Calculated properties

According to DFT (PBE), HfWO<sub>5</sub> (Pmn2<sub>1</sub>, orthorhombic) (remark: doubtful: it includes the strain energy of another functional's geometry) has an energy of formation of -2.7 eV/atom. According to PET-OMat-S (machine-learned potential), Hf<sub>2</sub>Si<sub>2</sub>CGe<sub>3</sub> (Amm2, orthorhombic) has an energy of formation of 0.2 eV/atom. According to TPSS, Pb2SnTiO6 (Pmm2) (remark: doubtful: it includes the strain energy of another functional's geometry) has an energy of formation of -1.9 eV/atom. According to DFT (PBE), ZrMoRu2N2 (P4mm) (remark: doubtful: it includes the strain energy of another functional's geometry) has an energy of formation of 0.2 eV/atom. At the rev-vdW-DF2 level, Al4B2N3As3 (P3m1) shows an energy of formation of -0.4 eV/atom. At the DFT (PBE) level, MoIrGe (P4/nmm, tetragonal) (remark: doubtful: it includes the strain energy of another functional's geometry) shows an energy of formation of 0.0 eV/atom. According to DFT (PBE), Li2CuMn3O8 (R-3m) (remark: doubtful) has an energy of formation of -1.7 eV/atom. According to r2SCAN+rVV10, ordered InSe<sub>0.5</sub>S<sub>0.5</sub> (Pnma, orthorhombic) (remark: doubtful: it includes the strain energy of another functional's geometry) has an energy of formation of -0.7 eV/atom. At the DFT (PBEsol) level, BC<sub>2</sub>N (Pmm2, orthorhombic) shows an energy of formation of -0.3 eV/atom. According to PET-OMAD-S (machine-learned potential), SbGaAl<sub>2</sub>N<sub>4</sub> (P-42m, tetragonal) has an energy of formation of -0.5 eV/atom. According to SevenNet-l3i5 (machine-learned potential), AgCuPtSn (F-43m) has an energy of formation of -0.1 eV/atom. At the DFT (PBE) level, Tm<sub>2</sub>MnGe<sub>3</sub> (C2/m, monoclinic) shows an energy of formation of -0.5 eV/atom. According to PET-OMat-S (machine-learned potential), TiTaWCo<sub>9</sub> (P3m1, trigonal) has an energy of formation of -0.2 eV/atom. At the DFT (PBE) level, Cs<sub>4</sub>HfGeCl<sub>12</sub> (R-3m, rhombohedral) (remark: doubtful: it includes the strain energy of another functional's geometry) shows an energy of formation of -1.8 eV/atom. According to DFT (PBEsol), InB<sub>4</sub>Sb<sub>5</sub> (R3m, rhombohedral) has an energy of formation of 0.4 eV/atom. At the PBE+U level, BaCuNiF<sub>7</sub> (C2, monoclinic) shows an energy of formation of -2.7 eV/atom.